Crystal; System; Theory; Remark; Isotropic component of the aluminum-27 hyperfine interaction [MHz]; ²⁷Al dipolar hyperfine coupling b (A_∥ = a_iso + 2b) [MHz]
AlN; substitutional Ir impurity at the Al site, charge -2, spin 1, about C3v symmetry, nucleus: Al with 4 N at 1.87 to 1.90 Å, 5.16 Å from the atom with the most spin, mean of 6 alike; DD-PBE0 on HSE06 geometries; the isotropic part lacks core polarization; 1.33; 0.24
sapphire (Al2O3); vacancy–La complex (v_O–La_Al), charge +1, spin 1/2, about C1 symmetry, nucleus: Al with 5 O at 1.81 to 1.96 Å, with the most spin; DD-PBE0 on HSE06 geometries; the isotropic part lacks core polarization; 237; 18.4